{"compound": "amorphous Si3N4 with 4.3 NH2 and 4.3 NH per nm²", "system": "reaction Mo(PhEt)2 → Mo(PhEt)* + PhEt (Mo(PhEt)2 = bis(ethylbenzene)molybdenum) at a full inhibitor layer of butanal (bound by butanal → C4H8O*; 0.9 per nm²), 1.16 nm² cell, gas at 10 Pa", "method": "transition-state theory on optB88-vdW//r2SCAN+rVV10", "remark": "not checked against measurements; from a constrained structure, not a true saddle; its edge-sharing tetrahedra may be unusually reactive; one patch of a glass that a learned potential made; the slab has a lower form; with estimated vibrations", "lg of the reactive collision probability at the surface at 250 °C": -11.8}
{"compound": "fluorinated monoclinic ZrO2(-111) (restructured, F-bearing) after a surface uptake of 6.0 HF nm⁻²", "system": "1.33 nm² surface cell", "method": "r2SCAN+rVV10", "remark": "a rebuilt layer, which a real surface needn't reach", "initial mean Bader charge on lifted surface Zr with 2 bonds to added F [e]": 2.77, "post-modification mean Bader charge, lifted surface Zr bonded to 2 added F [e]": 2.86, "mean length of the intact back bonds to F before the modification (lifted surface Zr bonded to 2 F of the added atoms) [Å]": 2.144, "mean length of the intact back bonds to F after the modification (lifted surface Zr bonded to 2 F of the added atoms) [Å]": 2.153}
{"compound": "atomic N on the Al(111) surface", "system": "2.0 N atoms/nm², most stable site", "method": "RPBE on rescaled rev-vdW-DF2 geometries", "remark": "the same calculation in rev-vdW-DF2 missed its lab check on pure metals", "energy of adsorption per nitrogen atom from NH3 gas with 3/2 H2 gas given off (negative for an exothermic process) [eV]": 0.11}
{"compound": "diamond (carbon)", "system": "gallium substitutional, net spin moment: 2 μB for charge +1, 1 μB for charge 0", "method": "r²SCAN", "remark": "one charge would lose its carrier to a band; such values missed their lab check", "Franck–Condon energy EFC in final charge state +1, from the ground-state geometry of initial charge state 0 [eV]": 0.09, "S (q = +1, from the q = 0 geometry)": 1.5, "effective vibrational quantum ħΩ at charge +1 along the generalized coordinate Q between charge states +1 and 0 [meV]": 59, "Franck–Condon energy EFC in final charge state 0, from the ground-state geometry of initial charge state +1 [eV]": 0.08, "S (q = 0, from the q = +1 geometry)": 1.0, "effective vibrational quantum ħΩ at charge 0 along the generalized coordinate Q between charge states +1 and 0 [meV]": 73}
{"compound": "amorphous InGaZnO_x (In/Ga/Zn molar ratio 1/3/2)", "system": "O atom (bonded to 1 In and 2 Ga; 3.01 Å from the defect) at an O vacancy (charge 0; the missing O was bonded to 1 In, 1 Ga and 2 Zn; nearest metals Ga at 1.5 Å, Zn at 1.5 Å, Zn at 2.3 Å, In at 2.7 Å and Ga at 3.4 Å)", "method": "r²SCAN", "remark": "such values missed their lab check; a learned potential made the glass", "¹⁷O QCC (C_Q) [MHz]": 5.52, "ηQ": 0.39}
{"compound": "amorphous In-Ga-Zn oxide (In:Ga:Zn = 1:1:4)", "system": "Zn atom (neighbours O at 1.93, 1.98 and 2.02 Å; nearest metal Zn at 2.93 Å; 1.89 Å from the defect) with the most spin in its sphere at an O vacancy (charge +1; the missing O was bonded to 4 Zn; nearest metals Zn at 1.9 Å, Zn at 1.9 Å, Zn at 2.7 Å, Zn at 2.7 Å and Zn at 3.4 Å)", "method": "HSE06 on r2SCAN geometries", "remark": "not checked against measurements; a learned potential made the glass; it may ionize in a larger cell; the isotropic part lacks core polarization; this form is never the stable one in HSE06", "isotropic ⁶⁷Zn hyperfine coupling constant [MHz]": 386, "⁶⁷Zn hyperfine principal value (smallest in magnitude) [MHz]": 375, "intermediate-magnitude principal value of the ⁶⁷Zn hyperfine tensor [MHz]": 376, "⁶⁷Zn hyperfine tensor eigenvalue of greatest magnitude [MHz]": 408}
{"compound": "splitting of adsorbed CH2N into adsorbed CH2 and one nitrogen adatom on the silicon-terminated (10-11) plane of hexagonal MoSi2", "method": "RPBE//rev-vdW-DF2", "energy barrier for the surface reaction from the adsorbed initial state [eV]": 0.86}
{"compound": "gas-phase ion-pair formation e⁻ + GaMe2(GeH3) → GaMe(GeH3)⁺ + CH3⁻ + e⁻", "method": "ωB97M-V//ωB97X-D3(BJ)", "remark": "not checked against measurements", "reaction threshold energy from thermochemistry at 0 K [eV]": 9.09}
{"compound": "Cu2O(100) with 5.6 bridging OH per nm² (a model of copper's native oxide)", "system": "MoOCl4 adsorbed, 1.43 nm² cell, gas at 10 Pa", "method": "transition-state theory on optB88-vdW//r2SCAN+rVV10", "remark": "not checked against measurements; an electron probably moves on adsorption", "log10(θ) at adsorption-desorption equilibrium for the intact molecule, 250 °C, reactions ignored": 0.0}
{"compound": "wz-CoO(0001) with 5.7 bridging OH nm⁻², as a model of the native oxide on cobalt", "system": "reaction [C5H7O2]* + Ru(EtCp)2 → EtCp* + [C5H7O2]Ru(EtCp)* (Ru(EtCp)2 = bis(ethylcyclopentadienyl)ruthenium) at a full inhibitor layer of acetylacetone (enol) (bound by Hacac + OH* → C5H7O2* + H2O; 2.8 per nm²), surface cell area 1.40 nm², p = 10 Pa", "method": "transition-state theory on optB88-vdW//r2SCAN+rVV10", "remark": "not checked against measurements; a structure isn't fully relaxed; from a constrained structure, not a true saddle; this method nearly closes the oxide's gap; with estimated vibrations", "log10 of the first-order rate constant for reaction of the adsorbed species, in s⁻¹, at 250 °C": -43.4}
{"compound": "amorphous InGaZnO_x (In/Ga/Zn molar ratio 10/1/1)", "system": "O atom (bonded to 3 In and 1 Zn; 3.27 Å from the defect) at interstitial H (charge -1; as a hydroxyl; nearest metals Zn at 2.3 Å, Ga at 2.4 Å, In at 2.6 Å, In at 2.6 Å and In at 2.9 Å)", "method": "r²SCAN", "remark": "such values missed their lab check; a learned potential made the glass; it may ionize in a larger cell; metals trap two of the electrons, and in HSE06 such forms are almost never as stable as charge +1; includes a lasting rearrangement of the glass", "¹⁷O QCC (C_Q) [MHz]": 1.69, "ηQ": 0.85}
{"compound": "gas-phase negative ion formation via e⁻ + MoBr2 → MoBr + Br⁻", "method": "CCSD(T)//ωB97X-D3(BJ)", "remark": "not checked against measurements", "reaction threshold energy from thermochemistry at 0 K [eV]": 0.02}
{"compound": "P3 Pd7", "space_group": "No. 148", "system": "at the r2SCAN equilibrium geometry", "method": "HSE06", "ballistic-limit conductance per cross-sectional area, current crossing the (0001) plane [×10¹⁵ S/m²]": 0.365, "ballistic-limit conductance per cross-sectional area, current crossing the (10-10) plane [×10¹⁵ S/m²]": 0.322, "ballistic-limit conductance per cross-sectional area, current crossing the (11-20) plane [×10¹⁵ S/m²]": 0.320, "ballistic-limit conductance per cross-sectional area, current crossing the (10-11) plane [×10¹⁵ S/m²]": 0.353}
{"compound": "clean tungsten (110) surface", "system": "reaction IMe → C5H7N2* + H* (by C-H scission; IMe = 1,3-dimethylimidazol-2-ylidene), 1.13 nm² supercell", "method": "r2SCAN+rVV10", "remark": "this method missed its lab check on barriers", "activation barrier from the adsorbed state [eV]": 1.07, "transition-state energy referenced to the reactants at infinite separation [eV]": -3.04}
{"compound": "reaction TiCl4(g) + 3/2 [AlCl3]2(g) + 13/2 H2(g) → Al3Ti(s) + 13 HCl(g)", "method": "ωB97M(2) with measured sublimation enthalpies and rev-vdW-DF2's formation energy of the solid", "remark": "the same calculation in ωB97M-V missed its lab check", "ΔrH(298 K) [eV]": 13.82}
{"compound": "amorphous InZnO_x (In/Zn = 1/5)", "system": "In atom (neighbours O at 2.11, 2.17, 2.23 and 2.30 Å; H at 1.74 Å; nearest metal Zn at 3.05 Å; 1.74 Å from the defect) at an O vacancy holding two H (charge 0; as two H on metals; the missing O was bonded to 3 In; nearest metals In at 2.0 Å, In at 2.3 Å, In at 2.8 Å, Zn at 3.5 Å and Zn at 3.6 Å)", "method": "r²SCAN", "remark": "such values missed their lab check, which had only other elements; a learned potential made the glass", "indium-115 quadrupolar coupling C_Q [MHz]": -332, "ηQ": 0.73}
{"compound": "elementary step CH2CN* → CH2* + CN* on Si-terminated IrSi(011) (b < a < c setting)", "method": "r2SCAN+rVV10//rev-vdW-DF2", "remark": "the same calculation in rev-vdW-DF2 missed its lab check; the barrier may be far too high, as the path may not begin at the reactant's lowest pose", "energy barrier for the surface reaction from the adsorbed initial state [eV]": 1.59}
{"compound": "the reaction CH2C(C)CH* → CHC(C)CH* + H* on Mo(111)", "method": "harmonic transition-state theory on RPBE//rev-vdW-DF2", "log10(kf/s⁻¹) at 200 °C": 5.2, "log10(kf/s⁻¹) at 300 °C": 6.5, "log10(kf/s⁻¹) at 400 °C": 7.5, "300 °C reverse rate constant per site at unit coverages, log10(k/s⁻¹)": 4.2}
{"compound": "alpha-quartz germanium dioxide", "system": "titanium-on-germanium substitution", "method": "r²SCAN", "remark": "this charge state isn't settled", "on-site magnetic moment of Ti in the +3 charge state, integrated over the PAW sphere [Bohr magnetons]": -0.06}
{"compound": "substrate-free 1L 2H-MoSe2 containing an intralayer Ti interstitial", "method": "HSE06", "thermodynamically stable charge state with the Fermi level at mid-gap [e]": 0.00, "highest stable charge state [e]": 1, "most negative stable charge state [e]": -1}
{"compound": "interstitial O near the interface of amorphous HfO2 on amorphous In3GaZn2O8", "system": "1.8 Å into the amorphous In3GaZn2O8 from interface 1, bonded to 1 Hf + 1 In + 1 O at charge +2, bonded to 2 Hf + 1 Zn at charge -2", "method": "HSE06", "remark": "one site in one model; its depth differs with its charge", "M_tot (spin) for charge state +2 [Bohr magnetons]": 0.00, "d(O–O), shortest bond of the O atom, q = +2 [Å]": 1.404, "IAO-based partial atomic charge on O at total charge +2 [e]": -0.42}
{"compound": "AlHCl2/Ru(0001)", "method": "detailed balance with unit sticking on RPBE//rev-vdW-DF2", "remark": "the same calculation in rev-vdW-DF2 missed its lab check on binding energies", "common logarithm of the desorption rate coefficient k_des in s⁻¹ at 200 °C": -4.2, "common logarithm of the desorption rate coefficient k_des in s⁻¹ at 300 °C": -0.6, "common logarithm of the desorption rate coefficient k_des in s⁻¹ at 400 °C": 1.9}
{"compound": "Pca2_1 Hf0.5Zr0.5O2 (110) slab in vacuum (8 cation layers)", "system": "polar axis along c, alternating Hf and Zr planes, 2 H2O adsorbed per 37 Å² surface cell on each side", "method": "LDA on r2SCAN+rVV10 geometries", "remark": "not checked against measurements; sensitive to the arrangement of H", "absolute value of the vacuum-level discontinuity across the film [eV]": 0.13}
{"compound": "dititanium nitride (Ti2N)", "space_group": "No. 136", "system": "C_{i} diffusion, at rest C takes a site of N and pushes that atom out, at the highest saddle for diffusion in three dimensions, C next to 3 Ti, host N displaced off the lattice sites", "method": "r²SCAN", "C Bader charge [e]": -1.84, "volume of the C atom's Bader basin [Å3]": 15.1}